{"formula": "Nb2AlGa", "sg": "P2/c", "case": "2 + 2 superlattice", "xc": "PET-OMat-S (machine-learned potential)", "E_form [eV/atom]": -0.27}
{"formula": "TaTiCo₆", "sg": "P4/nmm, #129", "case": "(2,2) superlattice", "xc": "PBEsol", "E_form [eV/atom]": -0.23}